{"compound": "GaN(10-10) + 6.1 Cl/nm² (adsorbed on the bare surface)", "system": "0.99 nm² cell", "method": "r²SCAN+rVV10", "remark": "a rebuilt layer, which a real surface needn't reach; from a provisional projection", "mean Cl-Ga ICOHP for added chlorine bonded to 2 Ga [eV]": -4.21, "avg. Cl-Ga bond order from ICOBI, added Cl on 2 Ga": 0.54}